DFT results

ωB97M-V/SMD//B3LYP-D4 gives the second intermediate in the aqueous cleavage of the Zn-O bond of Zn(OH)(H2O)2-OGa(OH)2(H2O) (a cluster model of an oxide of In, Ga, Zn or Sn, such as IGZO or ITO) by HF2⁻ (3 further explicit waters, etchant at 1 mol/L, a path on which the metal first binds the new group; at this point: with the bond whole and a new group other than water on the metal) a Zn–O(leaving group) Wiberg bond index of 0.11.